- tetragonal AuPdTi (space group I4mm), (110) surface, 9.4 Å thick film: MVS average DOS within approximately ±0.2 eV of the Fermi level 0.715 states/eV per atom
- NbNiGe (space group Pnma), (100) surface, 6.2 Å film: HSE06 average DOS within approximately ±0.2 eV of the Fermi level 0.823 states/eV per atom
- tetragonal WTa8 (space group I4/mmm), (100) surface, 4.9 Å thick film: PBEsol average DOS within approximately ±0.2 eV of the Fermi level 0.694 states/eV per atom
- rhombohedral HgAsP (space group R3m), (11-20) surface, 3.5 Å thick film: r²SCAN average DOS within approximately ±0.2 eV of the Fermi level 0.389 states/eV per atom